DFT results

formula	symmetry	case	functional	remark	result
the gas-phase reaction SiMe3(OtBu) → SiMe3(OH) + Me2C=CH2	-	-	PBE0-D3(BJ)	-	transition-state imaginary wavenumber (magnitude) 1474 cm-1; C···H separation in the TS structure for the bond undergoing scission 1.267 angstrom; O···C separation in the TS structure for the bond undergoing scission 2.124 angstrom; O···H separation in the TS structure for the nascent bond 1.387 angstrom
rutile SnO2	-	nitrogen-on-oxygen substitution, charge +1, spin 1, about Cs symmetry, nucleus: Sn with 5 O at 1.97 to 2.07 Å and 1 N at 2.14 Å, 2.14 Å from the atom with the most spin	r2SCAN on HSE06 geometries	this charge is never the stable one; the isotropic part lacks core polarization	Fermi contact term of the ¹¹⁹Sn hyperfine interaction 232 MHz; axial hyperfine parameter b(¹¹⁹Sn) in A∥ = a + 2b 4.70 MHz
a-SiO2 (4.1 OH/nm²)	-	RuO4 adsorbed on a full inhibitor layer of butanoic acid (bound by nPrCOOH + OH* → C4H7O2* + H2O; 3.4 per nm²), less one molecule per cell,, slab cell with a surface area of 1.45 nm²	transition-state theory on r2SCAN+rVV10	not checked against measurements; one patch of a glass that a learned potential made; the slab has a lower form; with estimated vibrations	Arrhenius E_des for intact molecular desorption at 250 °C 0.47 eV; log10(A_des / s⁻¹) for molecular desorption at 250 °C 15.4; log10 of the rate constant for non-dissociative desorption in s⁻¹ at 150 °C 9.8; log10 of the rate constant for non-dissociative desorption in s⁻¹ at 250 °C 10.9; log10 of the rate constant for non-dissociative desorption in s⁻¹ at 350 °C 11.6
4-layer WS2 with AbA CaC AcA CbC stacking	-	registry given bottom first, anions in caps	HSE06 on r2SCAN+rVV10 geometries	not checked against measurements	avg. ESP at layer 2 atoms minus avg. ESP at layer 1 atoms (bottom-up numbering) 54.0 mV; avg. ESP at layer 3 atoms minus avg. ESP at layer 2 atoms (bottom-up numbering) 0.0 mV; avg. ESP at layer 4 atoms minus avg. ESP at layer 3 atoms (bottom-up numbering) -54.1 mV
sapphire (Al2O3)	-	vacancy-mediated carbon diffusion on the oxygen sublattice, path: the lowest for long-range travel, charge 0	r²SCAN	not checked against measurements	diffusion energy barrier 2.95 eV
a-HfO2 (6.7 OH/nm²)	-	reaction [C4H4N]* + Hf(NMe2)4 → NMe2* + [C4H4N]Hf(NMe2)3 (Hf(NMe2)4 = tetrakis(dimethylamido)hafnium) at a full inhibitor layer of pyrrole (bound by pyrrole + OH* → C4H4N* + H2O; 3.3 per nm²), slab cell with a surface area of 1.19 nm²	optB88-vdW//r2SCAN+rVV10	not checked against measurements; in the adsorbed product the ligand only bridges to the surface; one patch of a glass that a learned potential made; other bonds change too	energy change of reaction from isolated reactants to adsorbed products -0.72 eV
2H-MoSe2	P63/mmc	F on Se's site	DD-RSH-CAM	this method missed its lab check	transition level ε(+/0) measured from the VBM 0.55 eV; transition level ε(+/0) measured down from the CBM 0.83 eV
reaction Cu(Cp)* → Cu* + (Cp)* on Al-terminated θ-CuAl2(001)	-	-	harmonic transition-state theory on r2SCAN+rVV10//rev-vdW-DF2	the same calculation in rev-vdW-DF2 missed its lab check on barriers; the saddle has no imaginary mode on a rigid slab; the surface itself rearranges	log10 k_fwd (s⁻¹) at 200 °C 7.6; log10 k_fwd (s⁻¹) at 300 °C 8.4; log10 k_fwd (s⁻¹) at 400 °C 9.0
amorphous InGaZnO4 cooled from the melt at 3 K/ps	-	O atom (bonded to 3 In and 1 Ga; 2.77 Å from the defect) at interstitial H (charge +1; as a hydroxyl; nearest metals Ga at 2.3 Å, Ga at 2.6 Å, In at 2.8 Å, In at 3.1 Å and In at 3.1 Å)	HSE06 on r2SCAN geometries	such values missed their lab check; a learned potential made the glass	¹⁷O C_Q -2.23 MHz
clean (110) surface of molybdenum	-	reaction MoO2Cl2 → MoO2Cl* + Cl* at a full inhibitor layer of butyl(dimethylamino)dimethylsilane (bound by SiMe2(nBu)(NMe2) → SiC8H20N* + ½ H2; 2.0 per nm²), lateral cell area 1.54 nm², under 10 Pa of gas	transition-state theory on r2SCAN+rVV10	not checked against measurements; an upper limit; the inhibitors move aside, over an unknown barrier; with estimated vibrations	log10 of the reactive sticking coefficient at 400 °C 0.0
reaction Ir(EtCp)(CO)2* → Ir(EtCp)(CO)* + CO* on Ir(111)	-	-	rev-vdW-DF2	-	TS Ir···C distance (bond cleavage) 2.38 angstrom; magnitude of the TS imaginary frequency with the slab atoms held fixed 82 cm-1; net QTAIM charge on the adsorbate in the transition state 0.07 e; ZPE(TS) − ZPE(reactant state) 0.04 eV
the gas-phase dissociative electron attachment e⁻ + Si(SiCl3)Cl → SiCl + SiCl3⁻	-	-	r2SCAN-D4//ωB97X-D3(BJ)	not checked against measurements	thermodynamic threshold energy at 0 K -0.35 eV
wurtzite-type AlN with zinc substituted on 8.33% and silicon on 8.33% of the cation sites	-	(0001) thin film, in-plane biaxial strain 0%, one Al40Zn4Si4N48 quasirandom supercell, homogeneous ferroelectric switching along the path through the planar h-BN-like configuration	GGA-PBEsol	not checked against measurements	polarisation switching barrier 415.5 meV per formula unit; end-point energy difference of the switching path (final minus initial) at fixed dopant arrangement 0.6 meV per formula unit; c-axis spontaneous polarization, half the polarization change on switching 135.5 μC/cm²
Ag	Fm-3m	mode I cleavage on (110), bulk interplanar distance at the cut d = 1.45 Å	r2SCAN+rVV10 on r2SCAN geometries	not checked against measurements	relaxed W_sep (1×1 cell, total for the two surfaces) 2.68 J/m2; ideal work of separation W_sep to create two unrelaxed surfaces 2.76 J/m2; rigid-block cohesive strength estimated at the separation of maximum traction in r2SCAN 14.0 GPa
substitutional Cl at the Ru site of the Σ5 (210)[001] symmetric tilt grain boundary in CsCl-type RuAl	-	one solute per 1.19 nm² of boundary area	RPBE	not checked against measurements	Rice-Wang strengthening energy per solute atom (positive = strengthening, negative = embrittling), solute left at its as-cleaved site -2.32 eV
Σ31 (651)[-111] symmetric tilt grain boundary in CsCl-type NiAl	-	-	LAK + Landauer transport	the same calculation in r2SCAN missed its lab check on pure metals' clean boundaries; a lower structure may exist; may depend on the cell's size	specific resistance (resistance × area) 0.559 fΩ m²; average probability of electron reflection 36.7 %; Landauer–Büttiker conductance per unit area 0.6560 ×10¹⁵ S/m²
c-In2O3	-	oxygen self-interstitial, spin-polarized, total moment 1 μB at charge state -1 and 0 μB at charge state -2	HSE	one charge is never the lowest (negative U); such energies were too low in their lab check	vertical optical transition energy for electron ionization at q = -2 1.65 eV
rutile-phase TiO2	-	single-domain P42/mnm phase at 0 K, (001) thin film with -3% in-plane biaxial strain, axes as in undistorted rutile, a ≤ b, strain held fixed	GGA-PBEsol	the same calculation in r2SCAN+rVV10 missed its lab check; undoped rutile TiO2 comes out much too soft	effective dielectric constant perpendicular to the film plane over a ±1 MV/cm field range 290; out-of-plane induced polarization at 1 MV/cm 25.58 μC/cm²; stored energy density at an out-of-plane field of 1 MV/cm 11.35 J/cm³
otherwise Cl-covered Si(001)-2×1	-	reaction SiH2Cl2(g) → SiH2Cl* + Cl* (dissociative adsorption) at the two atoms of one dimer (bare Si and bare Si), 2.36 nm² cell	r2SCAN+rVV10	-	difference in zero-point energy between the transition state and the adsorbed state -0.02 eV; zero-point energy correction to the transition-state energy relative to the separated reactants 0.00 eV; ZPE(adsorbed state before reaction) − ZPE(separated reactants) 0.02 eV; ZPE contribution to the overall reaction energy, from the separated reactants to the product 0.04 eV
pristine ruthenium (0001) substrate	-	C atom (bonded to 2 H and C, and to 2 Ru of the surface) of intact adsorbed (2,4-dimethylpentadienyl)(ethylcyclopentadienyl)ruthenium, θ = 0.99 nm⁻²	r2SCAN on r2SCAN+rVV10 geometries	partly dissociated, with a bond stretched by over 18%	ground-state Bader charge of C -0.23 e; Bader charge on C in the core-hole state, including the charge of the hole -1.06 e; number of electrons gained by the adsorbate on core-hole formation from Bader analysis, which overestimates the charge transfer 0.82
gaseous Rh(Me-amd)(C2H4)	-	name: (N,N'-dimethylacetamidinato)(ethylene)rhodium	PBE0-D3(BJ)//ωB97X-D3(BJ)	not checked against measurements	vertical IE 6.65 eV; adiabatic IP 6.35 eV; EA (adiabatic) 0.72 eV; vertical detachment energy (VDE) of the anion 1.40 eV
amorphous indium gallium zinc oxide with an atomic ratio of In:Ga:Zn = 5:1:6	-	O atom (bonded to 1 In and 2 Zn; 3.36 Å from the defect) at an O vacancy holding one H (charge +1; as H on metal; the missing O was bonded to 1 In, 1 Ga and 1 Zn; nearest metals Ga at 1.8 Å, In at 2.0 Å, Zn at 2.8 Å, In at 3.4 Å and Zn at 3.7 Å)	r²SCAN	such values missed their lab check; a learned potential made the glass	¹⁷O C_Q 4.75 MHz; asymmetry parameter η of the electric field gradient tensor 0.38
the gas-phase dissociative ionization e⁻ + SnCl(NH2)2 → SnCl(NH2) + NH2⁺ + 2 e⁻	-	-	B2GP-PLYP-D3(BJ)//ωB97X-D3(BJ)	not checked against measurements	thermodynamic threshold energy at 0 K 12.18 eV
clean (110) surface of tungsten	-	reaction HfCl4 → HfCl3* + Cl* at a full inhibitor layer of 1,3-dimethylimidazol-2-ylidene (bound by IMe → C5H7N2* + ½ H2; 3.4 per nm²), lateral cell area 1.48 nm², under 10 Pa of gas	transition-state theory on rev-vdW-DF2//r2SCAN+rVV10	not checked against measurements; from a constrained structure, not a true saddle; the inhibitors move aside, over an unknown barrier; the top may be a constrained point on the way into the layer; with estimated vibrations	Arrhenius activation energy at 250 °C, relative to the adsorbed state 0.75 eV; log10 k_fwd (k_fwd in s⁻¹, adsorbed reactant) at 250 °C 6.2; log10(k_−1/s⁻¹) for the reverse step at 250 °C 9.6; log10 of the forward rate per site in s⁻¹ at 250 °C, ignoring the reverse reaction -2.8
Cu2O(100) with 5.6 bridging OH per nm² (a model of copper's native oxide)	-	reaction O-H* + MoCl5 → O-MoCl4* + HCl at a full inhibitor layer of aniline (bound by aniline + OH* → C6H6N* + H2O; 4.2 per nm²), 1.43 nm² cell	r2SCAN+rVV10	not checked against measurements; the adsorbed precursor is ionized, so this holds only at about one per cell	E_a from the adsorbed state 2.25 eV
4H-SiC	P63mc	Zn on Si's site, 4H polytype, charge +1, spin 3/2, on the hexagonal site of Si, about C3v symmetry, nucleus: Si with 4 C at 1.87 to 1.89 Å, 1.87 Å from the atom with the most spin, mean of 3 alike	r2SCAN on HSE06 geometries	the isotropic part lacks core polarization	isotropic part of the ²⁹Si hyperfine tensor 6.61 MHz; silicon-29 dipolar hyperfine coupling constant (A∥ − A_iso)/2 -0.49 MHz
monoclinic (P21/c) ZrO2 with C on 6.25% of the cation sites	-	stress-free, one quasi-random Zr30C2O64 cell	HSE	not checked against measurements	theoretical energy band gap (counting any defect levels) 5.46 eV
the gas-phase dissociative electron attachment e⁻ + GaH2(OEt) → GaH(OEt) + H⁻	-	-	CCSD(T)//ωB97X-D3(BJ)	not checked against measurements	thermodynamic threshold energy at 0 K 2.69 eV
Ta(CH3C(CH2)(CH3)N)(N(CH3)2)3 adsorbed on Al-terminated Al3Ta(110)	-	-	RPBE//rev-vdW-DF2	the same calculation in rev-vdW-DF2 missed its lab check; some starts fell apart, so it may be short-lived	formation energy relative to Ta(s), CH4(g), NH3(g) and H2(g) 10.33 eV
Al	Fm-3m	brittle cleavage along a (111) sheet of Co solutes occupying Al lattice sites, Co coverage 3.63 atoms nm⁻² or 1 per 4 primitive 1×1 cells, no net cell charge, cleavage through a 2.30 Å interlayer gap	r²SCAN	-	cohesive stress at a rigid separation of 0.25 Å 12.5 GPa; cohesive stress at a rigid separation of 0.45 Å 15.7 GPa; cohesive stress at a rigid separation of 0.51 Å 15.9 GPa; cohesive stress at a rigid separation of 0.65 Å 15.2 GPa; cohesive stress at a rigid separation of 0.9 Å 12.2 GPa; cohesive stress at a rigid separation of 1.4 Å 6.67 GPa
Ti adatom on Al-terminated Cmmm Al2Ti(001)	-	ideal cleavage, energetically preferred termination, b > a	PBEsol + transition-state theory with r2SCAN vibrations	the same calculation in r2SCAN missed its lab check on pure metals' adatoms; its lowest form is Ti on Al's site plus Al adatom; this ideal face wouldn't be stable in equilibrium	log10 D_defect (cm²/s) at 300 °C, ∥ [100] -11.3; log10 of the surface-layer thickness–diffusivity product for mass transport (δD, cm^3 s^-1), 100 °C, along [100], at exact stoichiometry -38.1; log10 of the surface-layer thickness–diffusivity product for mass transport (δD, cm^3 s^-1), 300 °C, along [100], at exact stoichiometry -28.0; log10 of the surface-layer thickness–diffusivity product for mass transport (δD, cm^3 s^-1), 400 °C, along [100], at exact stoichiometry -25.2
gas-phase dissociative electron attachment e⁻ + LaCl2(NHMe) → LaCl(NHMe)⁻ + Cl	-	-	CCSD(T)//ωB97X-D3(BJ)	not checked against measurements	thermodynamic threshold energy at 0 K 4.26 eV